Simulation summary

cinnabar (HgS) (space group P3221) by PBE+D3(BJ) → min. optical phonon freq. at Γ (imag. as negative) 32.04 cm⁻¹